Bi$_{3}$SbTe$_{6}$ in Cm by PBE+D3(BJ) => volume 33.1 Å³ per atom
NaTl-type LiCd by PBE+SOC => density of states within about 0.2 eV of the Fermi level 0.324 states/eV per atom, mean Fermi velocity 10.33 10⁵ m/s
NbW$_{2}$Mo intermetallic in Pmmm by PET-OMat-S (machine-learned potential) (remark: without LO-TO splitting) => top optical phonon 269 cm⁻¹
NaGeI$_{3}$ in P2$_{1}$/m by SCAN (remark: doubtful: it includes the strain energy of another functional's geometry) => energy of formation -0.85 eV per atom